Simulation summary

We ran HSE on P on Si's site with added H near the interface of nitrided SiO2 on the polar faces of 4H-SiC (Si-face 4H-SiC(0001)/nitrided SiO2 interface 1, 0.7 Å on the 4H-SiC side) (remark: one site in one model; its depth differs with its charge) and found that its net spin magnetic moment in charge state +1 is 1 Bohr magnetons and its Hirshfeld spin population of the most spin-polarized atom, P, charge state +1 is 0.44 Bohr magnetons.